Computed values

Li3MgAl4 (space group P-4m2, no. 115), neutral Mg vacancy defect, 32-atom cell, from the pure elements / r2SCAN / E_form: -0.43 eV
Fe6Co2N (space group I4/mmm, no. 139), (101) face, 16.5 Å film / MACE-MPA-0 (machine-learned potential) / specific surface energy: 2.46 J/m2
MgNb2O6 (space group P21/c), neutral O vacancy (site 3 of 3), 36-atom cell, from the pure elements / r2SCAN (remark: doubtful) / E_form: 6.47 eV
Mn2FeB2 (space group P4/mbm, no. 127), (101) face, 9.0 Å film / BEEF-vdW / vacuum work function: 4.50 eV
Hf2ZnC (space group R-3m, no. 166), (11-20) face, 4.9 Å film / r2SCAN / nearest-neighbor distance averaged over all atoms: 2.337 Å / film thickness measured between the outermost atomic centers: 3.298 Å / minimum distance between any two atoms: 2.128 Å
EuFCl (space group P4/nmm, no. 129), Br replacing Cl, 1 in 8 / PBEsol / net spin magnetic moment per cell: 56 Bohr magnetons / largest atomic spin magnetic moment: 6.793 Bohr magnetons
Ni7Cu3 (space group C2/m, no. 12) / PBEsol / K_0: 212 GPa
La3BiO (space group R-3m) / MS0 / D(E) averaged from about 0.4 eV below to about 0.4 eV above E_F: 1.029 states/eV per atom
Mg3Sc6O (space group R-3m, no. 166), neutral Sc vacancy defect (site 2 of 2), 40-atom cell / r2SCAN / D(E) averaged from about 0.4 eV below to about 0.4 eV above E_F: 1.157 states/eV per atom
KLi2SbSe4 (space group I-42m, no. 121), (100) face, 3.5 Å film / PBEsol / ionization energy: 5.79 eV
Pt2Cu (space group I4/mmm), (001) surface, 22.3 Å film / r2SCAN / vacuum work function: 5.73 eV
TiNb4C4 (space group I4/m, no. 87), (001) face, 4.4 Å film / HSE12s / D(E) averaged from about 0.2 eV below to about 0.2 eV above E_F: 0.344 states/eV per atom
Ca2ScSbO6 (space group P21/c), (010) surface, 5.6 Å film / HSE06 / specific surface energy: 1.30 J/m2
FeSi-type RuGe, S replacing Ge, 1 in 16 / r2SCAN / lattice parameter a: 4.864 Å / doped-site bond distance d_avg, averaged over the 13 nearest neighbours: 2.806 Å / ΔV_atom/V_atom: 0.622 %
Hf3Zr5In2Bi2 (space group Imm2, no. 44) / SevenNet-0 (machine-learned potential) / K_0: 103 GPa
In3GaP2Sb2 (space group P3m1, no. 156), Sn replacing In (next to 3 P and 1 Sb), 8.33% Sn / SOGGA (remark: doubtful: the moment doesn't fit the electron count, so bands are partly filled on this k-mesh) / net spin magnetic moment per cell: 0.558 Bohr magnetons / largest atomic spin magnetic moment: 0.087 Bohr magnetons